When the third transition state in the aqueous cleavage of the Si-O bond of Si(OH)2F-OSi(OH)3 (a cluster model of SiO2) by HF (4 further explicit waters, etchant at 1 mol/L, associative path; at this point: Si-O breaks) is calculated with ωB97M-V/SMD//B3LYP-D4, the bond order (Wiberg) of the Si–O linkage to the departing fragment is 0.22, the IAO partial charge of the central Si is 2.01 e and the IAO charge on the leaving O is -0.88 e.

We ran LAK on r2SCAN geometries on an O vacancy holding one H (charge 0; as H on metal; the missing O was bonded to 2 In and 2 Zn; nearest metals Zn at 2.0 Å, In at 2.1 Å, In at 2.1 Å, Zn at 3.2 Å and Zn at 3.5 Å) in amorphous multicomponent oxide with In, Ga and Zn cations in a mole ratio of 5:1:3 (remark: not checked against measurements; a learned potential made the glass; it may ionize in a larger cell; this form is never the stable one in HSE06) and found that its second-moment width √M_2 of the full In, Ga and H ESR hyperfine envelope is 359.1 mT, its rms width of the whole ESR spectrum from In, Ga and H hyperfine coupling with the dominant nucleus omitted is 109.0 mT and its spin participation ratio (as a fraction of a cell of about 170 atoms) is 0.049.

When an O atom (bonded to 3 Ga; 3.54 Å from the defect) at an O vacancy (charge +2; the missing O was bonded to 3 Ga; nearest metals Ga at 1.9 Å, Ga at 2.1 Å, Ga at 2.4 Å, Ga at 3.1 Å and In at 3.3 Å) in indium gallium oxide (amorphous, 1 In per 2 Ga) is calculated with LAK on r2SCAN geometries (remark: such values missed their lab check; a learned potential made the glass), the C_Q(¹⁷O) is 4.02 MHz.

We ran HSE on the beryllium–scandium complex (Be_Ga–Sc_Ga) in wurtzite GaN (No. 186) (spin magnetic moments of 1 and 0 μB in charge states 0 and -1, respectively) and found that its acceptor level (0/−1) above E_v is 0.47 eV and its acceptor level (0/−1) below E_c is 2.74 eV.